Calculated properties

PuCs₂S₃ in P2₁/m; HSE06; calculated energy gap: 1.62 eV
PuKRb₂F₆ in P2₁/c; r²SCAN; average volume per atom: 20.8 Å³ per atom